{"formula": "OH-terminated α-cristobalite SiO₂(101) with 4.9 single Si-OH groups per nm²", "case": "band of the bend of OH bonded to Ga and Si (one mode per cell) at the reacting site after the step Ga-O-H* + HfCl4 → Ga-O-HfCl3* + HCl (earlier: GaMe3 binds at O-H and loses Me as CH4, then H2O replaces the grafted group's Me with OH, releasing CH4 (twice)), 1.6 nm² surface cell", "xc": "r²SCAN+rVV10", "remark": "such values missed their lab check in r2SCAN+rVV10; the product may have lower forms", "ω_harm [cm^-1]": 1030}
{"formula": "wurtzite GaN", "sg": "P63mc", "case": "B on Ga's site next to Ca on Ga's site, charge -1, Cs symmetry, local vibrational mode: the 3rd highest of 8 found about its light atoms, mostly of atoms other than the defect's B", "xc": "PBEsol at r²SCAN's lattice", "remark": "the structure may be metastable in r2SCAN", "harmonic vibrational wavenumber [cm^-1]": 789}
{"formula": "orthorhombic HfO₂ (hafnium oxide)", "sg": "Pca2₁, no. 29", "case": "Al_Hf-N_O associate, charge +3, at a 3-fold site of O, C1 symmetry, local vibrational mode: the 2nd highest of 2, an asymmetric O-N-O stretch", "xc": "HSE06 at r²SCAN's lattice", "remark": "its lab check passed, but had no case like this", "harmonic vibrational wavenumber [cm^-1]": 1047}
{"formula": "rhombohedral perovskite lanthanum aluminate", "case": "Hᵢ center, charge -1, Ci symmetry, local vibrational mode: the highest of 3", "xc": "RPBE at r²SCAN's lattice", "harmonic wavenumber for a supercell of 80 lattice sites with single-k-point sampling [cm^-1]": 2047}
{"formula": "4H-silicon carbide", "sg": "P6₃mc, no. 186", "case": "Mg_Si-Si_C associate, 4H polytype, charge +3, Cs symmetry, local vibrational mode: the 4th highest of 4, mostly of atoms other than the defect's Si, in a phonon gap", "xc": "DFT (r2SCAN)", "remark": "its lab check passed, but had no case like this", "harmonic vibrational wavenumber [cm^-1]": 652, "harmonic vibrational frequency with silicon-30 substituted for the defect's silicon-28 atom [cm^-1]": 652}
{"formula": "β-Si₃N₄(0001) with NH₂ and NH coverages of 6.0 and 6.0 nm⁻²", "case": "band of the symmetric N-H stretch of weakly hydrogen-bonded NH2 bonded to Hf and Si (the lower in wavenumber of 2 such; one mode per cell) at the reacting site before the step N-HfCl(NH2)2* + NH3 → N-Hf(NH2)3* + HCl (earlier: HfCl4 binds at N-H and loses Cl as HCl, then NH3 replaces the grafted group's Cl with NH2, releasing HCl (twice)), 1.5 nm² surface cell", "xc": "r²SCAN+rVV10", "remark": "such values missed their lab check in r2SCAN+rVV10", "ω_harm [cm^-1]": 3388, "ν̃_harm with H replaced by ²H [cm^-1]": 2457}
{"formula": "clean (111) surface of iridium", "case": "band of the rock of CH2 bonded to C and Ir (mixed with the rock of CH3 bonded to C; one mode per cell) at the reacting site after the step ZnEt2 → ZnEt* + Et*, 1.0 nm² surface cell", "xc": "DFT-PBEsol", "remark": "such values missed their lab check in r2SCAN+rVV10; the product may have lower forms", "ω_harm [cm^-1]": 631}
{"formula": "zinc-blende indium phosphide", "case": "C_P-O_P associate, charge 0, Cs symmetry, local vibrational mode: the 3rd highest of 6, mainly a stretch of In-C", "xc": "RPBE at r²SCAN's lattice", "remark": "the structure may be metastable in r2SCAN", "harmonic wavenumber for a supercell of 64 lattice sites with single-k-point sampling [cm^-1]": 481}
{"formula": "diamond-cubic Ge", "sg": "Fd-3m", "case": "Ga on Ge's site next to interstitial Li, at the measured lattice, charge 0, C3v symmetry, local vibrational mode: the highest of 2, mainly a stretch of Ga-Li", "xc": "RPBE", "harmonic wavenumber for a supercell of 64 lattice sites with single-k-point sampling [cm^-1]": 384}
{"formula": "Ru(0001), with a quarter layer of O in hcp hollows (2×2)", "case": "band of the bend of CH bonded to two C and Pt (the 4th highest in wavenumber of 5 such; 3 modes per cell) at the reacting site after the step Pt(MeCp)Me3 → C9H15Pt* + H* (Pt(MeCp)Me3 dissociates at a C-H bond of the ring's methyl), 1.0 nm² cell", "xc": "r²SCAN+rVV10", "remark": "such values missed their lab check in r2SCAN+rVV10; the product may have lower forms", "intensity-weighted ⟨ν̃_harm⟩ [cm^-1]": 910, "ν̃_harm with H replaced by ²H [cm^-1]": 717}
{"formula": "amorphous InGaZnO₄ with a surface OH density of 6.9 nm⁻²", "case": "band of the antisymmetric C-H stretch of CH3 bonded to C (4 modes per cell) at the reacting site before the step O-SiH2(NEt2)* + H2O → O-SiH2(OH)* + HNEt2 (earlier: SiH2(NEt2)2 binds at O-H and loses NEt2 as HNEt2), 1.2 nm² surface cell", "xc": "r²SCAN+rVV10", "remark": "such values missed their lab check in r2SCAN+rVV10; one small patch, and a learned potential made the glass", "intensity-weighted ⟨ν̃_harm⟩ [cm^-1]": 3096, "Morse-estimated fundamental ν_01 [cm^-1]": 2968, "ν̃_harm with H replaced by ²H [cm^-1]": 2293}
{"formula": "wurtzite zinc oxide", "case": "Ag_Zn-N_O associate, charge -1, C3v symmetry, local vibrational mode: the only one, 2-fold degenerate", "xc": "RPBE at r²SCAN's lattice", "remark": "its lab check passed, but had no case like this", "harmonic vibrational wavenumber [cm^-1]": 627}
{"formula": "α-Al₂O₃(0001) (hydroxylated, bridging OH: 15.3 nm⁻²)", "case": "band of the O-H stretch of weakly hydrogen-bonded OH bonded to two Al (the lower in wavenumber of 2 such; one mode per cell) at the reacting site before the step O-SiMe3* + ZnEt2 → O-ZnEt* + SiMe3Et (earlier: SiMe3(NMe2) binds at O-H and loses NMe2 as HNMe2), 1.4 nm² surface cell", "xc": "r²SCAN+rVV10", "remark": "such values missed their lab check in r2SCAN+rVV10", "ω_harm [cm^-1]": 3853, "ν̃_harm with H replaced by ²H [cm^-1]": 2804}
{"formula": "diamond cubic Si", "sg": "Fd-3m", "case": "Al on Si's site next to N on Si's site, charge -1, Cs symmetry, local vibrational mode: the highest of 2", "xc": "PBEsol at r²SCAN's lattice", "harmonic wavenumber for a supercell of 64 lattice sites with single-k-point sampling [cm^-1]": 682}
{"formula": "Mo(110) with O occupying threefold hollows at half-monolayer coverage, (2×1)", "case": "band of the rock of NH2 bonded to two Mo (mixed with the twist of NH2 bonded to two Mo; the higher in wavenumber of 2 such; one mode per cell) at the reacting site after the step NH3 → NH2* + H* (NH3 dissociates at a bond to H), 1.1 nm² surface cell", "xc": "r²SCAN+rVV10", "remark": "such values missed their lab check in r2SCAN+rVV10; the product may have lower forms", "ω_harm [cm^-1]": 723, "ν̃_harm with H replaced by ²H [cm^-1]": 527}
{"formula": "(0001)-oriented hexagonal La₂O₃ with a hydroxylated surface (OH coverage: 10.0 nm⁻²)", "case": "band of the O-H stretch of weakly hydrogen-bonded OH bonded to Hf and two La (one mode per cell) at the reacting site before the step O-H* + O-HfCl3* → (O)2HfCl2* + HCl (earlier: HfCl4 binds at O-H and loses Cl as HCl), 1.2 nm² surface cell", "xc": "DFT-PBEsol", "remark": "such values missed their lab check in r2SCAN+rVV10; one of several forms of this termination", "ω_harm [cm^-1]": 3541}